Computed values

Q: What does MS-B86bl give for Oᵢ× in Sn₂Ca₅Sb [I4/mcm] (32-atom cell, chemical potentials of the pure elements) (remark: doubtful: it includes the strain energy of another functional's geometry)?
A: The formation energy is -5.24 eV.

Task: estimate the DFT-PBEsol result for Hᵢ× in AcCsSSe [R3m] (28-atom cell, chemical potentials of the pure elements).
Answer: formation energy 1.62 eV

Task: estimate the DFT-PBEsol result for Va_O× (next to 2 Ti and 1 Zr) in ordered Zr₀.₅Ti₀.₅O₂ [I4₁md] (36-atom cell, chemical potentials of the pure elements).
Answer: formation energy 5.63 eV

Task: estimate the DFT-r2SCAN result for Bᵢ× in ZnCu₁₁Y [P1̄] (26-atom cell, chemical potentials of the pure elements).
Answer: formation energy 1.24 eV

Task: estimate the DFT-PBEsol result for Hᵢ× in β-FeSO₄ (48-atom cell, chemical potentials of the pure elements).
Answer: formation energy 1.04 eV

Task: estimate the DFT-HSE06 result for Ta_Al× in AlTa [P6₃/mmc] (tantalum-rich, 36 atoms/cell) (remark: doubtful: it includes the strain energy of another functional's geometry).
Answer: formation energy 0.50 eV

Task: estimate the MS1 result for a neutral Ca-on-Mo antisite (site 1 of 2) in CaMo6Te6 [P-6] (26-atom cell, from the pure elements) (remark: doubtful: it includes the strain energy of another functional's geometry).
Answer: formation energy 0.57 eV

Q: What does PET-MAD-S 1.6 (machine-learned potential) give for Si_Au× (8-fold site) in Au₆CaSi₂ [P4/mmm] (36-atom cell, chemical potentials of the pure elements)?
A: The formation energy is 0.90 eV.

Task: estimate the DFT-HSE06 result for Va_As× (4-fold site) in Be₄NaAs₃ [P4/mmm] (64-atom cell, chemical potentials of the pure elements) (remark: doubtful: it includes the strain energy of another functional's geometry).
Answer: formation energy 3.25 eV

Task: estimate the r2SCAN+D3(BJ) result for a neutral Ta-on-Mo antisite in TaMoS2Se2 [Pmc21] (24-atom cell, from the pure elements).
Answer: formation energy -0.59 eV

Q: What does DFT-HSE06 give for Mg_Sn× in SnZn₂Mg₃ [P4/mmm] (54-atom cell, chemical potentials of the pure elements) (remark: doubtful: it includes the strain energy of another functional's geometry)?
A: The formation energy is 0.07 eV.

Q: What does DFT (LDA) give for a neutral Ge interstitial in CoGeTe [Pbca] (24-atom cell, from the pure elements) (remark: doubtful: it includes the strain energy of another functional's geometry)?
A: The formation energy is 2.78 eV.

Q: What does SevenNet-l3i5+D3(BJ) (machine-learned potential) give for Va_Ge× in CdNa₂GeO₄ [I4̄] (40-atom cell, chemical potentials of the pure elements)?
A: The formation energy is 11.13 eV.

Q: What does DFT (LDA) give for a neutral S vacancy (site 3 of 4) in CdS [R3m] (32-atom cell, Cd-rich)?
A: The formation energy is 1.70 eV.

Task: estimate the DFT-HSE06 result for a neutral Zn vacancy (site 2 of 2) in Cd3Zn4Se7 [R3] (42-atom cell, from the pure elements) (remark: doubtful: it includes the strain energy of another functional's geometry).
Answer: formation energy 4.55 eV

Q: What does PET-MAD-S 1.6+D3(BJ) (machine-learned potential) give for a neutral N vacancy (site 2 of 4) in ScIn6GaN8 [C2/m] (32-atom cell, from the pure elements)?
A: The formation energy is 1.56 eV.

Task: estimate the rev-vdW-DF2 result for Gaᵢ× in GaZn₂AuBa [I4mm] (25-atom cell, chemical potentials of the pure elements) (remark: doubtful: it includes the strain energy of another functional's geometry).
Answer: formation energy 1.15 eV

Q: What does DFT-r2SCAN give for Va_Hf× (next to 1 C and 5 N) in Hf₅CN₄ [I4/mmm] (50-atom cell, chemical potentials of the pure elements) (remark: doubtful)?
A: The formation energy is 2.45 eV.

Q: What does DFT-PBEsol give for Pt_Ge× (site 3 of 3) in NiPtPd₄Ge₃ [P1] (27-atom cell, chemical potentials of the pure elements)?
A: The formation energy is 3.09 eV.

Q: What does r2SCAN+SOC give for Va_Au× in Cu₃Au [I4/mmm] (copper-rich, 32 atoms/cell)?
A: The formation energy is 1.45 eV.

Q: What does DFT-r2SCAN give for Ru_Ga× in GaIrRuMn [R3m] (32-atom cell, chemical potentials of the pure elements)?
A: The formation energy is 2.58 eV.

Q: What does PET-MAD-S 1.6 (machine-learned potential) give for Asᵢ× in Ti₃C₂As [P6₃/mmc] (48-atom cell, chemical potentials of the pure elements)?
A: The formation energy is 5.97 eV.

Task: estimate the DFT-r2SCAN result for a neutral Pt vacancy (next to 4 Nb and 8 Pt) in NbPt5Pd2 [I4/mmm] (32-atom cell, from the pure elements).
Answer: formation energy 1.10 eV

Q: What does DFT-r2SCAN give for Va_Sc× (next to 3 In, 2 Sc and 3 Te) in In₃Sc₁₀Te₃ [P6̄2m] (32-atom cell, chemical potentials of the pure elements)?
A: The formation energy is 1.26 eV.